[r²SCAN+D3(BJ)] BiI2 in I4/mmm, #139: average volume per atom = 35 Å3/atom
[GGA-PBEsol] GeSi5C6 in P3m1, #156, under biaxial strain of -1.5% in the (0001) plane: average volume per atom = 10 Å3/atom
[AM05] ordered Zr0.5Ti0.5Si2 in P2/c, #13 (remark: doubtful: it includes the strain energy of another functional's geometry): heat of formation = -0.7 eV/atom
[GGA-PBEsol] In2GaAlP4 in P-4m2, +0.5% biaxial strain in the (001) plane: directionally averaged hole effective mass (harmonic mean) = 0.206 m₀, elastic strain energy = 0.360 meV per atom, mean in-plane normal stress in the tension-positive convention = 0.530 GPa
[PET-MAD-S 1.6 (machine-learned potential)] K3SI in R3 (remark: without LO-TO splitting): top zone-centre optical mode = 221 cm-1
[PBE+U] Mg5ZrCr4O15 in Pmm2, #25: heat of formation = -2.4 eV/atom
[r2SCAN meta-GGA] Ca5ZnO6 in P-3m1: directionally averaged hole effective mass (harmonic mean) = 0.954 m₀
[GGA-PBE] Ba2SbVO6 in Amm2, #38: heat of formation = -2.4 eV/atom
[PBE+D3(BJ)] P in Cmce: N(E) within ~0.2 eV of EF = 0.048 states/eV per atom
[GGA-PBEsol] GeTi3O8 in C2/m, #12: ⟨d⟩ from the Ti site to its 6 NNs = 1.953 Å
[GGA-PBEsol] Na2PdH2 in I4/mmm, #139: heat of formation = -0.3 eV/atom
[PBE+U] Ba4CrMo2O12 in R-3m, #166: average volume per atom = 14 Å3/atom